α-cristobalite SiO₂(101) surface with 4.9 single silanol groups per nm², band of the Si-O stretch of OH bonded to Si (the lower in wavenumber of 2 such; one mode per cell) at the reacting site after the step O-H* + Mo(NtBu)2(NMe2)2 → O-Mo(NtBu)2(NMe2)* + HNMe2, cell area 1.6 nm²; r2SCAN+rVV10 (remark: not checked against measurements; the product may have lower forms); infrared intensity (per cell, field normal to the surface) 34 km/mol